First-principles data

| Crystal | Space group | Theory | d(log moment)/d(log volume) | Bulk modulus [GPa] |
|---|---|---|---|---|
| tetragonal V4Ir5Zn | P4/mmm, #123 | r2SCAN meta-GGA | 4.93 | 255 |